Compound  Space group  System  Method  Average distance between the defect Cl atom and 2 neighboring Zr atoms [angstrom]
monoclinic zirconium dioxide  P21/c, No. 14  Cl_O, charge -1, at a 3-fold site of O, C1 symmetry  HSE06 at r2SCAN's lattice  2.439